Ba2RuRhGe2 (space group P-4m2)
functional: r²SCAN+rVV10
stiffness matrix element C11: 125 GPa
stiffness matrix element C12: 42.3 GPa
stiffness matrix element C13: 15.8 GPa
stiffness matrix element C33: 15.1 GPa
stiffness matrix element C44: 10.8 GPa
stiffness matrix element C66: 61.0 GPa

ScAuSb₂ (space group Cm)
functional: r²SCAN
stiffness matrix element C46: -6.2 GPa